crystal & symmetry & case & functional & remark & result \\
\hline
Co5Pd3 & R3m & (11-20) surface, 6.5 Å film & MEAM (force field) & - & surface energy γ 1.99 J/m² \\
Ti₄Ru₂Ir & P1̄, No. 2 & - & PET-OMat-S (machine-learned potential) & - & transverse acoustic velocity v_T in polycrystalline form 3.100 km s⁻¹; elastic Debye temperature θ_D 418.4 K \\
Fr₃FeF₆ & Fm3̄m, No. 225 & - & PBEsol & - & harmonic average of the effective mass of holes over crystal directions 1.629 mₑ; elastic stiffness c11 68.44 GPa; elastic stiffness c12 15.45 GPa; elastic stiffness c44 -1.02 GPa; max. atomic spin moment m_s 4.040 Bohr magnetons \\
LiC₂O₂ & C2/m, No. 12 & C-site P (PC) (site 2 of 2), 1 in 20 & PBE0 & - & calculated maximum gap around the Fermi energy 2.636 eV; calculated energy of the lowest unoccupied state relative to the highest occupied state 2.636 eV; total spin magnetic moment of the cell 1 Bohr magnetons; max. atomic spin moment m_s 0.125 Bohr magnetons \\
Ba2TiRuO6 & Cmmm & Cs substituting for Ba, 1 in 6 & PBEsol & doubtful: it relaxed to a cell whose proportions differ from the given one's by over 8% & substitutional energy 4.22 eV \\
MnBi₂Se₄ & I4₁/amd, No. 141 & neutral Se vacancy (VSe), 28-atom cell & RS-DDH & - & total spin magnetic moment of the cell 0.000 Bohr magnetons; max. atomic spin moment m_s 4.443 Bohr magnetons \\
Au₈In₃ & C2/m, No. 12 & neutral Au vacancy (VAu) (site 4 of 4), 33-atom cell, In-rich & TM & doubtful: it includes the strain energy of another functional's geometry & E_f 0.53 eV \\
Nb₂RuAl₃ & P6₃/mmc, No. 194 & - & PBEsol & - & near-Fermi-level density of states (DOS, window half-width ≈ 0.4 eV) 0.658 states/eV per atom; Hill-averaged shear modulus G_H 94.85 GPa; Hill-averaged Young's modulus 241.6 GPa; elastic stiffness c11 294.3 GPa; elastic stiffness c12 100.1 GPa; elastic stiffness c13 133.2 GPa \\
Fe₂CoNi(110) & Pmmm, No. 47 & 8.1 Å film & r2SCAN & - & near-Fermi-level density of states (DOS, window half-width ≈ 0.2 eV) 0.951 states/eV per atom; spin polarization ratio near the Fermi energy -71.50 %; max. atomic spin moment m_s 2.992 Bohr magnetons \\
ZrNb2Te6 & C2/m & - & HLE17 & - & near-Fermi-level density of states (DOS, window half-width ≈ 0.2 eV) 0.613 states/eV per atom \\
Zn₄Al₃InN₄O₄ & P1, No. 1 & - & r2SCAN & - & enthalpy of formation -1.50 eV per atom \\
LaRhGe & - & (11-20) film, about 8 Å thick (on the ordered crystal's own axes), with Sn for the outermost Ge & HSE06 & - & calculated bandgap 0.00 eV \\
CoPtCu₄(101̄0) & P3̄m1, No. 164 & 4.5 Å film & HSE06 & - & E_vac − E_F 4.63 eV \\
MnAuZn₂(100) & I4̄m2, No. 119 & 4.0 Å film & vdW-DF2 & - & E_vac − E_F 3.96 eV \\
Pd₂CoCuO₄ & P2/m, No. 10 & - & SOGGA11 & - & net spin moment 0.14 Bohr magnetons per atom \\
AlB₂P₂As(100) & I4̄m2, No. 119 & 6.9 Å film & PBEsol+D3(BJ) & - & calculated bandgap 0.00 eV \\